Calculated properties

compound; system; theory; remark; core-level Ge 3d5/2 binding energy (from the vacuum level of the adsorbate-free surface, calibrated to one measured line) [eV]; core-level Ge 3d5/2 binding-energy shift (relative to the substrate's own line) [eV]
Ge(100)-(2×1) slab with one OH at the same end of every dimer in a row and one H at the opposite end; "surface Ge atom (bonded to O and 2 Ge, and to C of the adsorbate; 1.5 Å below the adsorbate-free surface's top heavy atom) beside reacted C2H4 (inserted into a surface Ge-Ge bond), θ = 0.78 nm⁻²"; PBEsol ΔSCF on r²SCAN+rVV10 geometries; "a 3p hole stands in for the 3d one; other products may be lower"; 34.46; 0.59